[r2SCAN] CeCrS3 (Pnma), at 600 K: median mean free path of heat-carrying phonons = 13 nm, median phonon group velocity (heat-carrying modes) = 2.6 km s⁻¹, thermal-conductivity-weighted median phonon lifetime = 4.4 ps
[r2SCAN] Er2(SeO3)3 (P-1), at 300 K: median mean free path of heat-carrying phonons = 28 nm, median phonon group velocity (heat-carrying modes) = 2.3 km s⁻¹, thermal-conductivity-weighted median phonon lifetime = 9.0 ps
[r2SCAN+rVV10] cubic ordered CdTe0.25Se0.75 (No. 215), at 300 kelvin: median mean free path of heat-carrying phonons = 80 nm, median phonon group velocity (heat-carrying modes) = 1.7 km s⁻¹, thermal-conductivity-weighted median phonon lifetime = 62 ps
[r2SCAN] Zn2Ge3O8 (P4332), at 600 K: median mean free path of heat-carrying phonons = 61 nm, median phonon group velocity (heat-carrying modes) = 3.6 km s⁻¹, thermal-conductivity-weighted median phonon lifetime = 17 ps
[r2SCAN] orthorhombic Na2CoS2 (No. 72), at 300 kelvin: median mean free path of heat-carrying phonons = 13 nm, median phonon group velocity (heat-carrying modes) = 2.2 km s⁻¹, thermal-conductivity-weighted median phonon lifetime = 5.3 ps
[r2SCAN+rVV10] Er6CoBr10 (P-1), at 600 K: median mean free path of heat-carrying phonons = 13 nm, median phonon group velocity (heat-carrying modes) = 1.5 km s⁻¹, thermal-conductivity-weighted median phonon lifetime = 7.5 ps
[r2SCAN] monoclinic MgZr4O9 (No. 12), at 300 kelvin: median mean free path of heat-carrying phonons = 23 nm, median phonon group velocity (heat-carrying modes) = 3.6 km s⁻¹, thermal-conductivity-weighted median phonon lifetime = 5.7 ps
[r2SCAN] tetragonal IrTaO4 (No. 109), at 600 kelvin: median mean free path of heat-carrying phonons = 36 nm, median phonon group velocity (heat-carrying modes) = 2.8 km s⁻¹, thermal-conductivity-weighted median phonon lifetime = 8.4 ps
[r2SCAN] cubic La3Bi5O12 (No. 217), at 300 kelvin: median mean free path of heat-carrying phonons = 63 nm, median phonon group velocity (heat-carrying modes) = 2.1 km s⁻¹, thermal-conductivity-weighted median phonon lifetime = 22 ps
[r2SCAN] rhombohedral Cu3VTe3S (No. 160), at 600 kelvin: median mean free path of heat-carrying phonons = 49 nm, median phonon group velocity (heat-carrying modes) = 1.8 km s⁻¹, thermal-conductivity-weighted median phonon lifetime = 26 ps
[r2SCAN] pyrite-type PbO2 (Pa-3), at 300 K: median mean free path of heat-carrying phonons = 8.4 nm, median phonon group velocity (heat-carrying modes) = 2.1 km s⁻¹, thermal-conductivity-weighted median phonon lifetime = 4.6 ps
[r2SCAN+rVV10] rhombohedral RbPrSe2 (No. 166), at 300 kelvin: median mean free path of heat-carrying phonons = 17 nm, median phonon group velocity (heat-carrying modes) = 1.7 km s⁻¹, thermal-conductivity-weighted median phonon lifetime = 9.6 ps